With RPBE, we obtain for CsCl-type TlBr a calculated band gap of 2.39 eV. When it is measured, the band gap is 2.8 eV.
With MS2, we obtain for Ba3Dy2P4S16 [#60] (remark: 4f levels left out) a calculated band gap of 2.83 eV.
With r²SCANh, we obtain for wurtzite BeO [#186] (on the r2SCAN structure) a calculated band gap of 9.48 eV. When it is measured, the band gap is 10.6 eV.
With G₀W₀@PBE, we obtain for TlSe-type TlInSe2 (on the r2SCAN+rVV10 structure) a calculated band gap of 1.36 eV. When it is measured, the band gap is 1.2 eV (indirect).